Computed values

AgVMoTeO<sub>8</sub> (#5) / r2SCAN meta-GGA / compression modulus: 49 GPa
Ba2B2O5 (P-1) / r2SCAN meta-GGA / rigidity modulus: 18 GPa / Young's modulus E: 48 GPa
Na<sub>2</sub>Ba<sub>4</sub>Ca<sub>3</sub>MgB<sub>6</sub>N<sub>12</sub> (#8) / r2SCAN meta-GGA / magnetic moment: 0.00 μB/atom
PbPtCl4 (Cmc21), (021) surface / r2SCAN meta-GGA (remark: may be polar) / surface energy σ: 0.13 J/m²
B<sub>6</sub>PoO<sub>12</sub> (#148) / r²SCAN+rVV10 / formation energy: -2.09 eV/atom
Mg<sub>3</sub>Sc<sub>6</sub>Hf<sub>2</sub>Te<sub>16</sub> (#164), start: r²SCAN / G0W0 from r²SCAN / minimum direct gap from r²SCAN-based G₀W₀: 1.59 eV / energy difference between the lowest direct and fundamental quasiparticle gaps (G₀W₀, r²SCAN starting point): 0.05 eV
LiAg<sub>2</sub>GaF<sub>6</sub> (#14) / r2SCAN meta-GGA / magnetic moment: 0.00 μB/atom
magnesium monoxide (MgO) (#156) / r2SCAN meta-GGA / density ρ: 3.50 g/cm³ / energy of cohesion: 5.18 eV/atom [experiment: MgO (Fm-3m): density = 3.58 g/cm³ (Irtran 5), cohesive energy = 998 kJ/mol (heats of formation)]
Ti<sub>2</sub>NbCl<sub>3</sub> (#12) / r²SCAN+D4 / density ρ: 4.16 g/cm³ / ΔE vs. competing phases: 152 meV atom⁻¹ / DOS at E<sub>F</sub>: 0.21 per eV per atom
PtW2N3 (P-6m2), (20-21) surface / r2SCAN meta-GGA / surface energy σ: 2.52 J/m²
Ir<sub>2</sub>Si (#129) / r2SCAN meta-GGA / magnetic moment: 0.00 μB/atom
Ag<sub>2</sub>Mo<sub>4</sub>S<sub>9</sub> (#4) / HSE06+D3 / formation energy: -0.74 eV/atom